Crystal	Symmetry	Functional	Result
Mg$_{2}$Pd$_{4}$BiSb	R$\bar{3}$m, no. 166	r2SCAN	principal EFG component V$_{zz}$ at the Mg site 0.23 ×10²¹ V/m²; EFG asymmetry parameter η at the Mg site 0.00; Mg quadrupolar coupling magnitude 1.08 MHz; highest zero-field quadrupole resonance frequency of the Mg nuclei 0.325 MHz; principal EFG component V$_{zz}$ at the Bi site 2.51 ×10²¹ V/m²; EFG asymmetry parameter η at the Bi site 0.00
Hf$_{2}$ZrZn	P4mm, no. 99	r2SCAN	principal EFG component V$_{zz}$ at the Zr site -0.89 ×10²¹ V/m²; EFG asymmetry parameter η at the Zr site 0.00; Zr quadrupolar coupling magnitude 3.80 MHz; highest zero-field quadrupole resonance frequency of the Zr nuclei 1.14 MHz; principal EFG component V$_{zz}$ at the Zn site -1.83 ×10²¹ V/m²; EFG asymmetry parameter η at the Zn site 0.00